First-principles data

formula  case  experiment  theory  remark  result
La substituting for Si at the SiO₂/4H-SiC(0001) interface  areal density 1.74 × 10¹⁴ cm⁻²  -  r2SCAN  the reference site may not be converged; an idealized interface; this method failed its lab check  dopant energy at the interface minus that in bulk 4H-SiC -5.35 eV
cubic Mg₂Ge (110) covered by cubic SrPd₂ (110)  -  -  r2SCAN+rVV10  -  minimum atom–atom distance between film and substrate 2.39 angstrom; interface dipole -0.12 eV
hexagonal BeO (101̄0) covered by tetragonal CuMnAs (001)  -  -  r2SCAN+rVV10  -  minimum atom–atom distance between film and substrate 2.08 angstrom; interface dipole 1.26 eV
Pt(111) on BaF2(111) (fluorite structure)  -  -  r2SCAN+rVV10  this method failed a lab check: a work of adhesion's change between two substrates  work of interfacial separation per unit area 0.59 J m⁻²; W_adh (upper limit 2 × metal surface energy) 0.59 J m⁻²; angle of contact 136 deg
rhombohedral ZnPdF₆ (011̄2)/tetragonal ZrO₂ (001) interface  -  -  r2SCAN+rVV10 with HSE06 band edges  -  valence band discontinuity ΔEv (positive if higher in the film) -1.35 eV; conduction band discontinuity ΔEc (positive if higher in the film) -3.14 eV
WSi₂N₄/HfSe₂ vdW heterojunction  -  -  r2SCAN+rVV10 with HSE06 band edges  -  conduction band discontinuity ΔEc (positive if higher in the top layer) 1.806 eV
rutile IrO₂ (100) covered by tetragonal MgF₂ (100)  -  -  r2SCAN+rVV10  an idealized interface; this method failed its lab check  frozen-ion inverse interfacial capacitance 2.1 m²/F; clamped-ion EOT penalty 0.7 angstrom
tetragonal HfO₂ (001) covered by tetragonal MoSi₂ (001)  -  -  r2SCAN+rVV10  -  minimum atom–atom distance between film and substrate 1.71 angstrom; interface dipole 0.41 eV
a-Hf₂La₂O₇–Si interface  -  -  r2SCAN  a learned potential made the glass; this method failed its lab check  ρ (insulator) 7.391 g cm⁻³; high-frequency dielectric constant of the insulator 4.081
cubic LaSe (100)/orthorhombic Sc₂S₃ (001)  -  -  r2SCAN+rVV10 with HSE06 band edges  this method failed a lab check: a barrier's change between two metals on one substrate  n-type Schottky barrier height 0.21 eV; p-type Schottky barrier height 1.72 eV
Ir on Ge(001)  -  Ir on Ge: Schottky barrier for electrons 0.42 eV (300 K, n-type, highest reported value)  r2SCAN with HSE06 band edges  -  n-type Schottky barrier height 0.75 eV; p-type Schottky barrier height -0.10 eV
amorphous Si0.9Y0.1O1.67N0.19 on 3C-SiC  -  -  r2SCAN  a learned potential made the glass; this method failed its lab check  ρ (insulator) 2.515 g cm⁻³; high-frequency dielectric constant of the insulator 2.402
rhombohedral ScCl₃ (0001)/trigonal BaMg₂Sb₂ (0001) interface  -  -  r2SCAN+rVV10 with HSE06 band edges  -  valence band discontinuity ΔEv (positive if higher in the film) -4.53 eV; conduction band discontinuity ΔEc (positive if higher in the film) -0.54 eV
cubic BaSnO₃ (100) covered by rhombohedral NaYS₂ (101̄4)  -  -  r2SCAN+rVV10  -  interface separation energy 2.04 J m⁻²; minimum atom–atom distance between film and substrate 2.44 angstrom; interface dipole 0.52 eV
ZrNi₂Ga deposited on CdSe (0001̄)  -  -  r2SCAN with HSE06 band edges  this method failed its lab check  n-type Schottky barrier height 0.41 eV; p-type Schottky barrier height 1.00 eV
Nb₃Se₄ deposited on Si (111)  -  -  r2SCAN  -  energy per unit interface area 0.77 J m⁻²
Pm-3m CoGa(110) on R-3m AgScO2(0001)  -  -  r2SCAN+rVV10  -  minimum atom–atom distance between film and substrate 2.48 angstrom; interface dipole 1.02 eV
largely disordered HfPt on amorphous HfSiO4 with 4.5 O/nm² between them  -  -  r2SCAN  a learned potential made the glass  Φm of the separated electrode 4.317 eV
Im-3m Li(111) on P-6m2 MoP(10-11)  -  -  r2SCAN+rVV10  -  interface separation energy 2.65 J m⁻²; minimum atom–atom distance between film and substrate 2.36 angstrom; contact potential difference Φ(film) − Φ(substrate) -1.48 eV
rhombohedral ZnSnF₆ (011̄2) covered by cubic LaPt₂ (111)  -  -  r2SCAN+rVV10  -  minimum atom–atom distance between film and substrate 2.31 angstrom; interface dipole -2.20 eV
I-42d CuGaS2(101) on F-43m HoAuSn(110)  -  -  r2SCAN+rVV10 with HSE06 band edges  4f levels left out  valence band discontinuity ΔEv (positive if higher in the film) -1.21 eV; conduction band discontinuity ΔEc (positive if higher in the film) 0.93 eV
B2 TiRe (100)/cubic RuGe (100)  -  -  r2SCAN+rVV10 with HSE06 band edges  this method failed a lab check: a barrier's change between two metals on one substrate  n-type Schottky barrier height 0.34 eV; p-type Schottky barrier height 0.21 eV
Fm-3m Ag(110) on Cmcm Al2TiO5(010)  -  -  r2SCAN+rVV10  this method failed a lab check: work of separation  interface separation energy 0.73 J m⁻²
Ni₃Si deposited on Si (001), with segregated Er  -  -  r2SCAN with HSE06 band edges  this method failed its lab check; 4f levels left out  n-type Schottky barrier height 0.25 eV; p-type Schottky barrier height 0.87 eV